DFT results

Task: estimate the PBEsol result for Na3BiS4 (space group I-42m, #121) (remark: doubtful).
Answer: orientationally averaged effective hole mass (harmonic average) 1.944 m₀

Q: What does LDA give for Cu2CdI4 (space group I-42m, #121)?
A: The orientationally averaged effective hole mass (harmonic average) is 0.457 m₀, the Voigt–Reuss–Hill shear modulus is 11.22 GPa, the VRH-averaged elastic modulus E is 29.42 GPa, the elastic constant C11 is 37.80 GPa and the elastic constant C12 is 25.29 GPa.